Calculated properties

WZ indium arsenide (biaxial ε∥ = -1.5%, (0001) plane) was studied in PET-OMAD-S (machine-learned potential), where its E(ε) − E(0) equals 4.414 meV/atom and its mean biaxial stress (tension positive) equals -1.690 GPa.

LaBi2O4Cl [P4/mmm, No. 123] (sheared by +2.25% between the [110] and [001] axes) was studied in PBEsol+D3(BJ), where its E(ε) − E(0) equals 0.535 meV/atom and its shearing stress (τ) equals 0.463 GPa.